## CrNiAs [Pmm2]
PBEsol results
volumetric mass density: 7.942 g/cm^3
nearest-neighbor distance averaged over all atoms: 2.355 angstrom
lattice constant a: 3.568 angstrom
b-axis lattice constant: 3.598 angstrom
lattice constant c: 6.046 angstrom
mean bond length at the Cr site for 9-fold coordination: 2.569 angstrom

## TiSeS [No. 164], superlattice period 4 + 4
LDA results
remark: doubtful
density of states within about 0.4 eV of the Fermi energy: 0.296 states/eV per atom

## Ga3P2As [No. 8]
PBEsol+D3 results
computed electronic band gap: 1.0 eV

## CdHgZn2S2Se2 [No. 156], superlattice period 2 + 2
PBEsol results
hole effective mass (harmonic mean over directions): 0.223 m_0

## Zr2TaTiSi4 [No. 6], superlattice period 1 + 1
PBE results
mean atomic volume: 16 Å³/atom

## Rb4KNaAu2O2 [P4/mmm], 1 + 1 superlattice
SevenNet-l3i5 (machine-learned potential) results
E_form: -0.7 eV per atom

## InTe (indium(II) telluride), two-dimensional crystal, bilayer, parallel stacking, Te above a hollow site
HSE03 results
remark: doubtful
electron affinity χ: 3.8 eV

## CdI2-type hafnium(IV) sulfide
PBE+D3(BJ) results
polycrystalline shear modulus in the Voigt-Reuss-Hill approximation: 29.14 GPa
Hill Young's modulus EH: 70.67 GPa
C11: 146.2 GPa
C12: 27.22 GPa
C13: 9.08 GPa
C33: 46.22 GPa